{"formula": "gas-phase dissociation TiCp(NMe2)⁺ (rearranged) → TiCp⁺ + NMe2", "xc": "ωB97M-V//ωB97X-D3(BJ)", "remark": "not checked against measurements", "dissociation energy at 0 K [eV]": 3.47}